Zr2InN in P63/mmc, #194, gallium interstitial (Ga_i) by DFT (r2SCAN) => Ga–host binding energy for a single guest atom -1.78 eV, relaxation volume Ω_rel of an interstitial gallium atom 11.9 Å3, net spin moment change of the simulation cell after inserting one gallium atom 0.00 μ_B
FeNi7 in Fm-3m, #225, gallium interstitial (Ga_i) by DFT (r2SCAN) (remark: with one Fe atom pushed out of its site, with the framework broken) => Ga–host binding energy for a single guest atom -3.64 eV